Computed values

* Au₂PdSn₄ in R3̄m, no. 166: r²SCAN calculated electronic band gap 0.00 eV
* NiRuTaZn in Pmmm, no. 47: PBEsol ΔEf -0.22 eV per atom
* CoAg5 in Cmmm: r²SCAN (remark: not the ground state) frequency of the lowest Γ-point optical mode (negative values denote imaginary frequencies) 80.90 cm⁻¹
* Pb4SnS4Se in R-3m: HSE06 calculated minimum vertical band gap 0.579 eV
* HfScZr₂ in P4/mmm, no. 123: r²SCAN ΔEf 0.06 eV per atom
* AuGaMg₂Se₄ in I4̄2m, no. 121, at 2 GPa: r²SCAN atomic volume 24.5 A^3/atom
* AgCs₂F₆Rh in Fm3̄m, no. 225, on the lattice of Cs2KRhF6: HSE06 calculated electronic band gap 3.42 eV
* Al₄NbZr in P6/mmm, no. 191: SevenNet-0 (machine-learned potential) (remark: doubtful: the cell and its end members may not have kept one structure) energy of mixing ΔE_mix (reference states: NbAl₂ and ZrAl₂, both in space group P6/mmm) -22.93 meV/atom
* AlBN₂ in P4̄m2, no. 115: HSE06 calculated minimum vertical band gap 4.402 eV
* SnPbSi2O8 in P2/m: r²SCAN (remark: without LO-TO splitting) highest phonon wavenumber at q = 0 (without LO–TO splitting) 887 cm⁻¹
* NiPd₂ in I4/mmm, no. 139, +1% uniaxial strain along [001]: SevenNet-l3i5 (machine-learned potential) (remark: doubtful: it relaxed to a cell whose proportions differ from the given one's by over 8%; without LO-TO splitting) highest phonon wavenumber at q = 0 (without LO–TO splitting) 247 cm⁻¹
* La6As2SbBiP2 in C2/m: MACE-MPA-0 (machine-learned potential) compression modulus 58 GPa
* Al₃Ca₂Pd in R3̄m, no. 166: LDA ΔEf -0.59 eV per atom
* S₃SbY in P2₁/m, no. 11: PET-OMAD-S (machine-learned potential) ΔEf -1.21 eV per atom
* MgHg2ZnTe4 in P-4m2: PBEsol frequency of the lowest Γ-point optical mode (negative values denote imaginary frequencies) 23.04 cm⁻¹
* F₆SrVZn in P312, no. 149: PBEsol elastic constant C44 33.56 GPa, maximum site-projected spin moment 2.353 μB, νH 0.362, isotropic aggregate VP 4.963 km/s, aggregate shear-wave velocity VS 2.311 km/s, θD from the mean sound velocity 319.0 K